DFT-r2SCAN gives La₄PtO₈ (space group Cmmm) (cell parameters taken from La₄NiO₈) a computed smallest direct gap of 2.218 eV. DFT-PBEsol gives SnGeSe₂ (space group C2/m) a volume of 23.7 Å³ per atom. DFT-r2SCAN predicts that K3BBi2 (space group C2/c) has a volume of 38.8 Å³ per atom. PET-OMat-S (machine-learned potential) predicts that Hf₇Mo (space group I4/mmm) (remark: without LO-TO splitting) has a highest zone-center phonon of 147 cm⁻¹. DFT-r2SCAN predicts that Pd₅ZnBi (space group P4/mmm) (biaxial ε∥ = +1%, (001) plane) has a reflectance at 589 nm of 65.01 %, a refractive index at 589 nm of 2.538, an extinction coefficient at 589 nm of 4.062, a refractive index at 193 nm of 1.188 and an extinction coefficient at 193 nm of 1.604. DFT-r2SCAN gives hcp Fe (space group P6₃/mmc) (under +1.2% shear between [11-20] and [1-100]) a computed band gap of 0.00 eV. When unstrained Fe (Im-3m) is measured, the band gap is 0 eV (a metal, no gap). PET-OMat-S (machine-learned potential) gives SrPd₂CdAl (space group I-4m2) an elastic constant C44 of 19.94 GPa, a Poisson's ratio (Hill average) of 0.393, a longitudinal speed of sound in a polycrystal of 3.638 km/s, a transverse speed of sound in a polycrystal of 1.529 km/s and an elastic Debye temperature of 183.1 K. PET-OMat-S+D3(BJ) (machine-learned potential) predicts that In₂B₂Al₃P₇ (space group R3m) (remark: without LO-TO splitting) has a highest zone-center phonon of 732 cm⁻¹. DFT-HSE06 gives NaBaCoH₆ (space group F-43m) (under +1.12% shear between [110] and [001]) (remark: doubtful) an electron effective mass of 1.05 electron masses. PET-OMat-S (machine-learned potential) predicts that Ni5AlAs (space group P4/mmm) has a bulk modulus of 172 GPa. HISS predicts that Pd4Ag3Sn2 (space group C2/m) has a density of states within about 0.2 eV of the Fermi level of 0.217 states/eV per atom. RS-DDH gives CaK₂Se₂ (space group P-3m1) (biaxial ε∥ = +1.6%, (10-10) plane) a computed smallest direct gap of 3.470 eV. vdW-DF-cx gives MoHf2Se3Te3 (space group P3m1) a computed band gap of 0.00 eV. r2SCAN+SOC predicts that YGe₂ (space group I4₁/amd) has a formation energy of -0.58 eV per atom. revTPSS gives anti-CdI2-type Ti2O (space group P-3m1) (+2.25% shear strain between [0001] and [1-100]) a density of states within about 0.2 eV of the Fermi level of 0.351 states/eV per atom and a mean Fermi velocity of 3.972 10⁵ m/s. DFT-r2SCAN predicts that PdPt₂Si₄ (space group R-3m) has a lattice constant a of 3.856 Å, a lattice constant c of 25.98 Å, a density of 9.069 g/cm³, a mean distance to the nearest neighbour of 2.483 Å, a shortest distance from Si to its first shell of neighbours of 2.402 Å and a longest distance from Si to its first shell of neighbours of 2.706 Å. DFT-PBEsol gives MnNi₅Ag₆ (space group Immm) (cell parameters taken from MnNi₅Zn₆) a computed band gap of 0.00 eV. rev-vdW-DF2 gives VMo₂Se₄Te₂ (space group P3m1) a volume of 22.5 Å³ per atom. DFT-HSE06 gives Ta₂Se₃ (space group P2₁/m) a volume of 20.0 Å³ per atom. DFT (LDA) predicts that TiRuAl₂ (space group F-43m) (biaxial ε∥ = +1.5%, (111) plane) (remark: doubtful: the gap is so narrow that the bands may be inverted) has a hole mass (harmonic mean over directions) of 0.622 m_e. r2SCAN+D3(BJ) predicts that AuCl3 (space group P21/c) (+1% biaxial strain in the (001) plane) has a longest distance from Au to its first shell of neighbours of 2.356 Å and a strain normal to the (001) plane of -1.082 %. PET-OMAD-S (machine-learned potential) gives Ag₅Cu₃ (space group I4mm) a shear modulus (Hill average) of 39.79 GPa, a Young's modulus (Hill average) of 108.0 GPa, an elastic constant C11 of 162.1 GPa, an elastic constant C12 of 108.6 GPa, an elastic constant C13 of 111.8 GPa and an elastic constant C33 of 150.1 GPa. DFT (LDA) predicts that Ti3MoRu2 (space group P4/mmm) has a formation energy of -0.53 eV per atom. DFT-PBEsol gives NpSi₂ (space group C2/c) (+3.6% axial strain in the [010] direction) a computed band gap of 0.00 eV.